1. rhombohedral thallium arsenic selenide (space group R3m, rhombohedral): r²SCAN+rVV10 crystal density 7.63 g/cm^3, E_hull (compound itself excluded from the hull) -26 meV atom⁻¹, cohesive energy per atom 2.97 eV/atom; vs measured: density = 7.83 g/cm³
2. trigonal MgInSiSe₃ (space group P-31m, trigonal): r²SCAN+rVV10 crystal density 4.33 g/cm^3, cohesive energy per atom 3.66 eV/atom
3. orthorhombic ThNi₂B₆ (space group Immm, orthorhombic): r2SCAN crystal density 8.18 g/cm^3, cohesive energy per atom 6.22 eV/atom, DOS(E_F) 0.246 per eV per atom
4. cubic ordered NiGa₀.₅Al₀.₅ (space group Fm-3m, cubic): r2SCAN crystal density 7.53 g/cm^3, E_hull (compound itself excluded from the hull) 18 meV atom⁻¹, cohesive energy per atom 4.46 eV/atom, DOS(E_F) 0.41 per eV per atom
5. LaAlGe (space group I41md): r2SCAN crystal density 5.60 g/cm^3, E_hull (compound itself excluded from the hull) -85 meV atom⁻¹, DOS(E_F) 0.11 per eV per atom
6. tetragonal protactinium diantimonide (space group P4/nmm, tetragonal): r²SCAN+rVV10 crystal density 9.72 g/cm^3, cohesive energy per atom 4.78 eV/atom, DOS(E_F) 0.76 per eV per atom
7. LiSi8 (space group P-6m2): r2SCAN crystal density 2.32 g/cm^3, E_hull (compound itself excluded from the hull) 106 meV atom⁻¹, cohesive energy per atom 4.27 eV/atom, DOS(E_F) 0.27 per eV per atom
8. monoclinic Bi₂ZnTe₄ (space group C2, monoclinic): r²SCAN+D4 crystal density 6.97 g/cm^3, E_hull (compound itself excluded from the hull) 171 meV atom⁻¹
9. SrGeN2 (space group I-42d): r2SCAN crystal density 5.46 g/cm^3, E_hull (compound itself excluded from the hull) 23 meV atom⁻¹, cohesive energy per atom 4.52 eV/atom
10. Tl3AsS3 (space group R3m): r²SCAN+rVV10 crystal density 7.05 g/cm^3, E_hull (compound itself excluded from the hull) -26 meV atom⁻¹, cohesive energy per atom 3.16 eV/atom; vs measured: density = 7.18 g/cm³ (ellisite, calculated from X-ray cell)
11. trigonal Sb₃Te₂S (space group P-3m1, trigonal): r²SCAN+rVV10 crystal density 5.97 g/cm^3, E_hull (compound itself excluded from the hull) 10 meV atom⁻¹, cohesive energy per atom 2.90 eV/atom, DOS(E_F) 0.00 per eV per atom
12. rhombohedral Tl₃BiTe₃ (space group R3c, rhombohedral): r²SCAN+rVV10 crystal density 8.44 g/cm^3, E_hull (compound itself excluded from the hull) 21 meV atom⁻¹, cohesive energy per atom 2.78 eV/atom
13. trigonal ThBe₂H₂ (space group P-3m1, trigonal): r2SCAN crystal density 7.37 g/cm^3, cohesive energy per atom 3.97 eV/atom, DOS(E_F) 0.088 per eV per atom
14. cubic Nb₇Pt (space group F4₁32, cubic): r2SCAN crystal density 9.86 g/cm^3, cohesive energy per atom 6.59 eV/atom, DOS(E_F) 0.686 per eV per atom
15. CaPdSn (space group Pnma): r2SCAN crystal density 6.48 g/cm^3, E_hull (compound itself excluded from the hull) -45 meV atom⁻¹, cohesive energy per atom 3.99 eV/atom, DOS(E_F) 0.37 per eV per atom
16. monoclinic Ca₂HoTaO₆ (space group P2₁/c, monoclinic): r2SCAN crystal density 6.68 g/cm^3, E_hull (compound itself excluded from the hull) -1 meV atom⁻¹